SrZrO3 (space group P4mm) was studied in r2SCAN, where its highest polar LO phonon frequency equals 759 cm⁻¹. Within r²SCAN and r²SCAN+rVV10, triclinic C₇H₅KO₅S (space group P1̄, No. 2) is found to have a highest polar LO phonon frequency of 3211 cm⁻¹. hexagonal Sr₃C₃Te (space group P6̄m2, No. 187) was studied in r2SCAN, where its highest polar LO phonon frequency equals 1728 cm⁻¹. Within r2SCAN, trigonal ordered Sr₀.₅Ca₀.₅AgP (space group P3̄m1, No. 164) is found to have a highest polar LO phonon frequency of 286 cm⁻¹. Within r²SCAN and r²SCAN+rVV10, wurtzite AlSb is found to have a highest polar LO phonon frequency of 337 cm⁻¹. In experiments on AlSb (zincblende, F-43m), the zone-centre LO phonon is 340 cm⁻¹. monoclinic Ag₂SO₃ (space group P2₁/c, No. 14) was studied in r2SCAN, where its highest polar LO phonon frequency equals 1031 cm⁻¹. Within r²SCAN+U and HSE06, monoclinic Ga₂V₂O₇ (space group C2/c, No. 15) is found to have a highest polar LO phonon frequency of 958 cm⁻¹. monoclinic ordered SiTe₀.₅Se₁.₅ (space group Cm, No. 8) was studied in r²SCAN and r²SCAN+rVV10, where its highest polar LO phonon frequency equals 481 cm⁻¹. monoclinic Sr₂FeN₂ (space group C2/m, No. 12) was studied in r²SCAN and HSE06, where its highest polar LO phonon frequency equals 674 cm⁻¹. Within r²SCAN and r²SCAN+rVV10, Ba3Zr2S7 (space group I4/mmm) is found to have a highest polar LO phonon frequency of 433 cm⁻¹. Within r²SCAN+U and HSE06, rhombohedral CaCoF₆ (space group R3̄, No. 148) is found to have a highest polar LO phonon frequency of 706 cm⁻¹. alunite (KAl₃(SO₄)₂(OH)₆) was studied in r2SCAN, where its highest polar LO phonon frequency equals 3677 cm⁻¹. triclinic Ti₂VO₃(PO₄) (space group P1, No. 1) was studied in r²SCAN+U and HSE06, where its highest polar LO phonon frequency equals 1178 cm⁻¹. Within r2SCAN, orthorhombic Cs₄Mg₃F₁₀ (space group Cmce, No. 64) is found to have a highest polar LO phonon frequency of 544 cm⁻¹. rhombohedral BiAuS₂ (space group R3̄m, No. 166) was studied in r²SCAN and r²SCAN+rVV10, where its highest polar LO phonon frequency equals 383 cm⁻¹. Within r²SCAN+U and HSE06, triclinic CaCrP₂O₇ (space group P1̄, No. 2) is found to have a highest polar LO phonon frequency of 1229 cm⁻¹. Within r2SCAN, tetragonal ErBi₂O₄Br (space group P4/mmm, No. 123) is found to have a highest polar LO phonon frequency of 546 cm⁻¹. Within r²SCAN+U and HSE06, orthorhombic LiFeSe₄O₁₀ (space group Pnc2, No. 30) is found to have a highest polar LO phonon frequency of 911 cm⁻¹. Within r²SCAN and r²SCAN+rVV10, monoclinic LaSbS₃ (space group P2₁/c, No. 14) is found to have a highest polar LO phonon frequency of 369 cm⁻¹. monoclinic PdAu₂F₈ (space group P2₁/c, No. 14) was studied in r²SCAN and HSE06, where its highest polar LO phonon frequency equals 638 cm⁻¹. langasite-type Ca₃Al₃TaSi₂O₁₄ was studied in r2SCAN, where its highest polar LO phonon frequency equals 1054 cm⁻¹. triclinic BiMgO(AsO₄) (space group P1̄, No. 2) was studied in r2SCAN, where its highest polar LO phonon frequency equals 899 cm⁻¹. Sr2RuH6 (space group Fm-3m) was studied in r2SCAN, where its highest polar LO phonon frequency equals 1561 cm⁻¹. Within r²SCAN and r²SCAN+rVV10, monoclinic Sr₂SiTe₂S₂ (space group P2₁/m, No. 11) is found to have a highest polar LO phonon frequency of 518 cm⁻¹. trigonal LaAlWO₆ (space group P312, No. 149) was studied in r2SCAN, where its highest polar LO phonon frequency equals 786 cm⁻¹. Ca2ZrO4 (space group Pbam) was studied in r2SCAN, where its highest polar LO phonon frequency equals 658 cm⁻¹. trigonal K₂RhF₆ (space group P3̄m1, No. 164) was studied in r²SCAN and HSE06, where its highest polar LO phonon frequency equals 642 cm⁻¹. CsVO2(SeO3) (space group P21) was studied in r2SCAN, where its highest polar LO phonon frequency equals 995 cm⁻¹. Within r²SCAN and r²SCAN+rVV10, BaMgTe2 (space group Pnma) is found to have a highest polar LO phonon frequency of 290 cm⁻¹. Within r2SCAN, cubic HfSnF₆ (space group Fm3̄m, No. 225) (remark: has imaginary modes) is found to have a highest polar LO phonon frequency of 553 cm⁻¹. Within r2SCAN, X2-Er₂SiO₅ (space group C2/c, No. 15) is found to have a highest polar LO phonon frequency of 1058 cm⁻¹. Within r²SCAN and r²SCAN+rVV10, tetragonal Ba₂Sr₂As₂O (space group I4/mmm, No. 139) is found to have a highest polar LO phonon frequency of 362 cm⁻¹.